First-principles data

Q: What does the study of a defect (r²SCAN, against HSE06's band edges) give for an Al-on-P substitution (AlP) in MgP2 in Pna21?
A: The formation energy of the defect with the Fermi level at mid-gap, under growth conditions that favour it is 3.07 eV and the defect formation energy at mid-gap on the lowest-energy site under the most favorable growth conditions is 3.07 eV.

Task: estimate the DFT (PBEsol) result for NbGe in P213.
Answer: net magnetic moment μ 0.00 μ_B/atom